First-principles data

HSE06 run on AlC2MoTi2 (P63mc) finished: density of states within about 0.4 eV of the Fermi energy = 0.258 states/eV per atom